First-principles data

RPBE//rev-vdW-DF2 predicts that MoOCl₄(ads) on O-precovered Mo(321) with an O areal density of 10.8 × 10^14 cm⁻² (1.11 nm² cell) (remark: the same calculation in rev-vdW-DF2 missed its lab check on clean surfaces; the layer rearranges into a higher form than its reference, and a lower one may exist; it may split as it lands) has a surface binding energy of the adsorbate, Eb (negative if bound) of -0.85 eV and an adsorption energy relative to that on the clean surface (positive = destabilized) of 3.80 eV.
rev-vdW-DF2//r2SCAN+rVV10 gives GaCl₃ adsorbed on OH-terminated amorphous SiO₂ (4.1 OH nm⁻²) (coverage 0.69 per nm², intact) (remark: the same calculation in r2SCAN+rVV10 missed its lab check; one small patch, and a learned potential made the glass; counts from the monomer, though the vapour can be largely dimers; the surface is metastable, as it has a lower form) an adsorption energy, negative when adsorption is favourable of -1.14 eV.
RPA@PBEsol//r2SCAN+rVV10 gives BCl₃ precursor or reactant on an unpassivated α-Al₂O₃(0001) surface (coverage 0.73 per nm², intact) (remark: not checked against measurements; at best metastable, as a reacted form is lower in r2SCAN+rVV10; a bond of the surface opens) an adsorption energy, negative when adsorption is favourable of -1.74 eV.
RPA+rSE@PBEsol//r2SCAN+rVV10 predicts that RuCp2 adsorbed on Si(100)-(2×1), with one H on each dimer atom (coverage 0.85 per nm², intact) (remark: not checked against measurements) has an adsorption energy, negative when adsorption is favourable of -0.53 eV.
rev-vdW-DF2//r2SCAN+rVV10 gives GaEt3 adsorbed on chlorinated monoclinic HfO2(-111), with 2.3 terminal Cl and 6.9 bridging Cl per nm² (coverage 0.76 per nm², intact) (remark: not checked against measurements) an adsorption energy, negative when adsorption is favourable of -0.63 eV.
rev-vdW-DF2 gives SiH2(NMe2)2 adsorbed on bare Ru(0001) (coverage 0.99 per nm², intact) (remark: the same calculation in r2SCAN+rVV10 missed its lab check; at best metastable, as a reacted form is lower in r2SCAN+rVV10) an adsorption energy, negative when adsorption is favourable of -0.99 eV.